First-principles data

Within DFT-r2SCAN, the (0001) facet of iridium silicide Ir2Si3 (P63/mmc, No. 194) is found to have a work function of 4.67 eV.
Within r2SCAN+rVV10, the cesium barium iodide CsBaI3 (Cmcm, No. 63) is found to have a magnetic moment of 0.00 μB/atom.
Within HSE06, as a correction to r2SCAN+rVV10, the (001) facet of HfBr2F2 (P4/mmm, No. 123) is found to have an ionisation energy by HSE06 of 8.15 eV and an electron affinity by HSE06 at the most stable face of 4.33 eV.
The (001) facet of intermetallic Rb3Sn4 (Immm, No. 71) was studied in DFT-r2SCAN, where its surface energy equals 0.12 J/m2.
CuIn3As2Se2 (P-4m2, No. 115) was studied in r2SCAN+rVV10, where its formation energy equals -0.44 eV/atom.
Within DFT-HSE06, ErAlGeO5 (Pbam) is found to have a density of 6.92 g/cm³ and an energy above competing phases of -11 meV/atom.
the mercury vanadium oxide HgV2O6 (Pbcn, No. 60) was studied in DFT-r2SCAN, where its formation energy equals -2.02 eV/atom.
Within derived from HSE06, and from the study of self-trapping (r2SCAN, with the carrier's self-interaction removed), with any spin-orbit correction, Sn6SiO8 (P63mc, No. 186) is found to have a theoretical band gap, with any spin-orbit shift, less the depth of the self-trapped hole's level of 1.75 eV.